DFT results

At the r²SCAN + spin-orbit coupling level, holes in LaSb5O12 (R-3m) shows a maximum S²σ/τ at 300 K of 20 ×10¹⁰ W/(m K² s), a maximum S²σ/τ at 600 K of 32 ×10¹⁰ W/(m K² s) and a maximum S²σ/τ at 900 K of 36 ×10¹⁰ W/(m K² s).

At the r²SCAN + spin-orbit coupling level, n-type carriers in bismuth indate (#161) shows a maximum S²σ/τ at 300 K of 15 ×10¹⁰ W/(m K² s), a maximum S²σ/τ at 600 K of 29 ×10¹⁰ W/(m K² s) and a maximum S²σ/τ at 900 K of 33 ×10¹⁰ W/(m K² s).